First-principles data

| Formula | Symmetry | Theory | Mean atomic volume [Å³/atom] |
|---|---|---|---|
| PtNi5 | P-3m1 | MACE-MPA-0 (machine-learned potential) | 12.0 |